formula; space group; system; method; remark; result
InAuZr; No. 194; (11-20) surface plane, 7.2-Å-thick slab; BLYP; doubtful: it includes the strain energy of another functional's geometry; surface formation energy 0.89 J/m^2
MgBrAt; No. 12; -; HSEsol; -; electron effective mass 0.21 mₑ
LaAgSeSO8; P3m1; -; r2SCAN meta-GGA; doubtful: the cell and its end members may not have kept one structure; mixing enthalpy with respect to P-3m1 LaAgS2O8 and P-3m1 LaAgSe2O8 7.810 meV atom⁻¹
Co8WNb2Ta; No. 156; neutral Co vacancy defect (site 2 of 4), 36-atom supercell; DFT (PBEsol); -; "density of states within about 0.4 eV of the Fermi energy 1.473 states/eV per atom; spin polarization near EF -6.50 %; net spin magnetization integrated over the cell 6.091 μB; largest atomic spin magnetic moment 0.721 μB"
SnCuBa; No. 129; (100) surface plane, 9.4-Å-thick slab; DFT (PBEsol); doubtful; density of states within about 0.2 eV of the Fermi energy 0.646 states/eV per atom
PbZrO4; No. 109; -; HSE06 hybrid DFT; -; atomic volume 13.3 Å³/atom
Sc4C3; No. 220; Ge at the C position, substitution level 1/12; DFT-LDA; doubtful: it includes the strain energy of another functional's geometry; ΔE_sub 1.03 eV
InPdPt; No. 12; neutral Pt-on-Pd antisite defect, pure-element reservoirs, 36-atom supercell; r2SCAN+SOC; doubtful: it includes the strain energy of another functional's geometry; energy of formation 0.21 eV
W2Se3Te; No. 6; two-dimensional crystal, 1L; HSE12s; doubtful: this k-mesh is coarse for a metal; electron affinity χ 5.19 eV
CoPS; No. 14; (001) surface plane, 13.3-Å-thick slab; vdW-DF3-opt1; -; electron affinity χ 5.12 eV
ZnRh4La2Ge3; No. 21; Sn at the Ge position (4-fold site), substitution level 1/9; r2SCAN meta-GGA; -; density of states within about 0.4 eV of the Fermi energy 0.580 states/eV per atom
Sr3RaS4; No. 65; neutral Sr vacancy defect (site 1 of 2), 32-atom supercell; r2SCAN+D4; -; "net spin magnetization integrated over the cell 2 μB; largest atomic spin magnetic moment 0.326 μB"
In2La6CO; No. 225; Sc at the In position, substitution level 1/8; DFT (PBEsol); -; density of states within about 0.4 eV of the Fermi energy 0.741 states/eV per atom
omega-phase Ti; -; substitutional Zr impurity (14-fold site), substitution level 1/36; PET-OMat-S (machine-learned potential); -; ΔE_sub 0.24 eV
SnFeLaN; No. 129; -; DFT (PBEsol); -; atomic volume 17.8 Å³/atom
Rh3AuZn4; Pmmm; Cd substituting for Au, 1 in 4; r2SCAN+rVV10; -; ΔE_sub 0.49 eV